formula; theory; remark; Schottky barrier height for holes [eV]
largely disordered NbPt on amorphous ZrO2 with 4.5 O/nm² between them; r²SCAN with HSE06 band edges; "a learned potential made the glass; doubtful"; 3.589
Hf(0001) (P6_3/mmc)/Bi2Se3(0001) (R-3m); r²SCAN+rVV10 with HSE06 band edges; this method failed a lab check: a barrier's change between two metals on one substrate; 0.61